Calculated properties

compound & symmetry & case & method & remark & result \\
\hline
ordered MoS$_{0.25}$Se$_{1.25}$Te$_{0.5}$ & Pm, monoclinic & -0.75% uniaxial strain along [010] & PBE+D3(BJ) & - & directionally averaged hole effective mass (harmonic mean) 1.206 mₑ; ΔE vs. the undeformed cell 0.677 meV per atom; longitudinal stress in uniaxial tension (+) or compression (−) -1.288 GPa \\
Hf2SnGeO8 & Immm & -2.4% biaxial strain in the (001) plane & r²SCAN+rVV10 & - & directionally averaged hole effective mass (harmonic mean) 1.631 mₑ; ΔE vs. the undeformed cell 29.86 meV per atom; average in-plane stress (σ$_{xx}$ + σ$_{yy}$)/2 (tensile > 0) -17.74 GPa \\
ordered InGa$_{0.5}$Al$_{0.5}$O$_3$ & R3, rhombohedral & - & LDA & - & directionally averaged hole effective mass (harmonic mean) 1.666 mₑ \\
3R-MoSSe & - & +1% uniaxial strain along [11-20] & PBE+D3(BJ) & - & directionally averaged hole effective mass (harmonic mean) 0.742 mₑ; ΔE vs. the undeformed cell 1.003 meV per atom; longitudinal stress in uniaxial tension (+) or compression (−) 1.852 GPa \\
Ba$_3$ZrTi$_2$O$_9$ & Pmm2, orthorhombic & - & PBEsol & doubtful & directionally averaged hole effective mass (harmonic mean) 1.278 mₑ \\
YScGa2O6 & P21/c & - & LDA & - & directionally averaged hole effective mass (harmonic mean) 1.128 mₑ \\
titanium orthosilicate & P2, monoclinic & - & PBE & doubtful & directionally averaged hole effective mass (harmonic mean) 2.314 mₑ \\
ordered Sc$_{0.5}$Al$_{0.25}$Ga$_{0.25}$N & P3m1, trigonal & -3.6% uniaxial strain along [1-100], other dimensions held & PBEsol & - & directionally averaged hole effective mass (harmonic mean) 4.934 mₑ; ΔE vs. the undeformed cell 14.09 meV per atom; longitudinal stress in uniaxial tension (+) or compression (−) -9.944 GPa \\